crystal & system & theory & remark & electron affinity [eV] \\
\hline
ordered Ga0.5Al0.5Te & two-dimensional crystal, under an in-plane biaxial strain of -0.8% & PBE0@PBE & doubtful & 3.05 \\
ordered In0.5Ga0.5S & two-dimensional crystal & PBE+D3(BJ) & doubtful & 4.45 \\
ordered Sn0.5Ge0.5Se & two-dimensional crystal, uniaxially strained by +2% along a shortest lattice vector, transverse dimensions unchanged & rev-vdW-DF2 & doubtful: the k-points may have missed a band edge, or a crossing of bands & 3.83 \\
TiSn2S6 & two-dimensional crystal & DFT (PBE) & - & 5.85 \\
ordered W0.5Mo0.5S1.5Te0.5 & two-dimensional crystal & r2SCAN+SOC & doubtful & 4.51 \\
PbCl2 & two-dimensional crystal, +0.5% uniaxial strain along the shortest lattice vector & DFT (PBE) & - & 4.46 \\
MgAl2H8 & two-dimensional crystal & r2SCAN meta-GGA & - & 2.78 \\
Hf2ZrS6 & two-dimensional crystal & SCAN & - & 5.20 \\